Calculated properties

Compound & Case & Functional & Remark & Result \\
\hline
the reaction cyclo[CCH(O)CH2CH2CHCHCH2CH2]* → cyclo[CCH(O)CH2CH2CCHCH2CH2]* + H* on Ir(100) & - & RPBE//rev-vdW-DF2 & - & activation barrier from the adsorbed reactant 0.13 eV \\
bond cleavage in CH₃OH* to yield CH₃O* and H* on Mo(110) with an acetylacetonate adlayer of 2.3 ligands nm⁻² & 1.75 nm² cell, acac: acetylacetonate & rev-vdW-DF2 & this method missed its lab check on clean surfaces' barriers; the layer has a lower arrangement that the search missed; the barrier may be too high, as the path starts above the reactants' lowest state & activation barrier from the adsorbed reactant 0.55 eV; reverse activation barrier from the separately adsorbed products 1.86 eV \\
dissociation of adsorbed CH₃CNCH₃ into adsorbed CH₃CNCH₂ and H on Ni/Si-terminated NiSi(010) (b < a < c setting) & - & rev-vdW-DF2 & this method missed its lab check & activation barrier from the adsorbed reactant 0.87 eV \\
the reaction CF* → C* + F* on Rh(100) & - & RPBE//rev-vdW-DF2 & - & activation barrier from the adsorbed reactant 1.00 eV \\
elementary step Ni(CH₂CHCH)* → CH₂CHCH* + Ni* on an Al/Ni-terminated NiAl(110) slab carrying 6.4 preadsorbed Al(CH₃) per nm² & supercell area of 0.94 nm² & optB88-vdW//rev-vdW-DF2 & the same calculation in rev-vdW-DF2 missed its lab check on clean surfaces' barriers; the layer rearranges into a higher form than its reference, and a lower one may exist; an adsorbed state may be short-lived & activation barrier from the adsorbed reactant 0.49 eV; reverse activation barrier from the separately adsorbed products 0.49 eV \\
Zr(C₂H₅)F₃(ads) → ZrF₃(ads) + C₂H₅(ads) on Al-terminated ZrAl3-type ZrAl₃(110) & - & optB88-vdW//rev-vdW-DF2 & the same calculation in rev-vdW-DF2 missed its lab check & activation barrier from the adsorbed reactant 0.97 eV \\
the reaction HfCp2NCl* → HfCp2N* + Cl* on Hf/N-terminated HfN(100) & - & r2SCAN+rVV10//rev-vdW-DF2 & the same calculation in rev-vdW-DF2 missed its lab check & activation barrier from the adsorbed reactant 0.92 eV \\
elementary step CH₃OH* ⟶ CH₃O* + H* on a Ru(0001) surface precovered with 1,5-cyclooctadiene at 1.3 nm⁻² & 1.59 nm² cell, cod: 1,5-cyclooctadiene & r2SCAN+rVV10//rev-vdW-DF2 & the same calculation in rev-vdW-DF2 missed its lab check on clean surfaces' barriers & activation barrier from the adsorbed reactant 0.62 eV; reverse activation barrier from the separately adsorbed products 1.41 eV \\
the reaction AlH(CH3)F* → Al(CH3)F* + H* on Al/Ru-terminated RuAl(110) & - & r2SCAN+rVV10//rev-vdW-DF2 & the same calculation in rev-vdW-DF2 missed its lab check; the slab's lower magnetic state isn't used & activation barrier from the adsorbed reactant 0.10 eV; energy of the transition state relative to the gas-phase reactant -3.03 eV \\
decomposition of SiIN(CH₃)₂* into SiN(CH₃)₂* and I* over the Mo/Si-terminated (110) facet of MoSi₂ in its tetragonal phase & - & RPBE//rev-vdW-DF2 & an adsorbate has partly split; the saddle has no imaginary mode on a rigid slab; the top lies below the separated reactants or products & activation barrier from the adsorbed reactant -0.22 eV \\
reaction Cu(iPr-amd)* → Cu* + iPr-amd* on Al-terminated θ-CuAl2(001) precovered with 5.5 C2H5 per nm² & 1.83 nm² cell, iPr-amd: N,N'-diisopropylacetamidinate & r2SCAN+rVV10//rev-vdW-DF2 & the same calculation in rev-vdW-DF2 missed its lab check on clean surfaces' barriers; the surface itself rearranges; the layer rearranges into a higher form than its reference, and a lower one may exist; an adsorbed state may be short-lived & activation barrier from the adsorbed reactant 1.26 eV \\
the reaction SiClF* → SiCl* + F* on Si-terminated HfSi(210) (axes b < c < a) & - & optB88-vdW//rev-vdW-DF2 & the same calculation in rev-vdW-DF2 missed its lab check & activation barrier from the adsorbed reactant 0.36 eV \\
surface reaction CH₂C(CH₂)NH* → CH₂C(CH₂)N* + H* over η2-CuAl(001) (Al/Cu termination, b < c < a setting) & - & r2SCAN+rVV10//rev-vdW-DF2 & the same calculation in rev-vdW-DF2 missed its lab check & activation barrier from the adsorbed reactant 1.82 eV \\
bond-breaking step that turns adsorbed CHC(C)N into adsorbed CHCC plus nitrogen adatom on Co/Si-terminated CoSi₂(110) & - & RPBE//rev-vdW-DF2 & - & activation barrier from the adsorbed reactant 1.36 eV \\
Si₃H₈* → SiH₃SiHSiH₃* + H* step on Si-terminated NbSi₂(101̄2) at a CH₃O precoverage of 7.8 nm⁻² & supercell area of 1.53 nm² & RPBE//rev-vdW-DF2 & the surface itself rearranges; an adsorbed state may be short-lived; it may split as it lands; the barrier may be too low, as DFT didn't follow the whole path; the reactant is unbound in this method, so this means little & activation barrier from the adsorbed reactant 2.53 eV \\
H loss from SiHCl₃* to give SiCl₃* and H* on the Si-terminated (110) facet of Mo₃Si already carrying 8.9 Si adatoms per nm² & supercell area of 1.35 nm² & r2SCAN+rVV10//rev-vdW-DF2 & the same calculation in rev-vdW-DF2 missed its lab check on clean surfaces' barriers & activation barrier from the adsorbed reactant 0.43 eV; energy of the transition state relative to the gas-phase reactant -0.04 eV \\
the reaction AlClF2* → AlF2* + Cl* on Al-terminated Ni2Al3(10-11) & - & rev-vdW-DF2 & this method missed its lab check & activation barrier from the adsorbed reactant 0.43 eV; energy of the transition state relative to the gas-phase reactant -2.14 eV \\
reaction Pt(CH3)3(Cp)* → Pt(cyclo[CCHCHCHCH])(CH3)3* + H* on Si-terminated PtSi(011) (axes b < a < c) precovered with 3.8 N(CH3)2 per nm² & supercell area of 1.58 nm² & r2SCAN+rVV10//rev-vdW-DF2 & the same calculation in rev-vdW-DF2 missed its lab check on clean surfaces' barriers & activation barrier from the adsorbed reactant 0.84 eV; energy of the transition state relative to the gas-phase reactant 0.24 eV \\
SiHCl₃* dissociation to SiCl₃* and H* on the Co/Si-terminated CoSi(100) surface with 13.7 preadsorbed Si atoms per nm² & supercell area of 1.17 nm² & optB88-vdW//rev-vdW-DF2 & the same calculation in rev-vdW-DF2 missed its lab check on clean surfaces' barriers & activation barrier from the adsorbed reactant 0.77 eV; energy of the transition state relative to the gas-phase reactant 0.21 eV \\
bond scission in adsorbed CH₃CH₂CHC yielding CH₃CHCHC* + H* on the Si/Ti-terminated (131) plane of the C54 polymorph of TiSi₂ (Miller indices for a < b < c) & - & rev-vdW-DF2 & this method missed its lab check & activation barrier from the adsorbed reactant 0.39 eV \\
the reaction Si3H8* → SiH3SiH2* + SiH3* on Si-terminated tetragonal WSi2(112) precovered with 14.5 F per nm² & 1.24 nm² cell & RPBE//rev-vdW-DF2 & the surface itself rearranges; the layer rearranges into a lower form than its reference; the layer has a lower arrangement that the search missed; counts from the reactant's rearranged layer; may include a further rebuilding of the surface; a lower path may have been missed; only an estimate, as no saddle converged; the reactant is unbound in this method, so this means little & activation barrier from the adsorbed reactant 3.67 eV \\
reaction Ti(CH3)Cp2* → Ti(CH3)(Cp)* + (Cp)* on Si-terminated TiSi(210) (axes b < c < a) & - & RPBE//rev-vdW-DF2 & the barrier may be too low, as DFT didn't follow the whole path & activation barrier from the adsorbed reactant 0.62 eV \\
reaction Ti(NH2)Cp2* → TiCp2(NH)* + H* on N/Ti-terminated TiN(100) & - & rev-vdW-DF2 & this method missed its lab check & activation barrier from the adsorbed reactant 0.95 eV \\
loss of one H atom from adsorbed CH₃C(CH₂)O to the Pt(111) surface, leaving CH₂C(CH₂)O* and H* & - & optB88-vdW//rev-vdW-DF2 & the same calculation in rev-vdW-DF2 missed its lab check & activation barrier from the adsorbed reactant 0.84 eV \\